Computed values

## α-cristobalite SiO₂ (101) with silanol number αOH = 4.9 nm⁻² (single silanols), adsorbed product of the step O-Fe(C5H5)* + H2O → O-Fe(OH)* + CpH (earlier: FeCp2 binds at O-H and loses Cp as CpH), surface coverage 0.61 nm⁻²
r2SCAN on r2SCAN+rVV10 geometries results
remark: the product may have lower forms
ΔE_vac relative to the adsorbate-free surface: -0.14 eV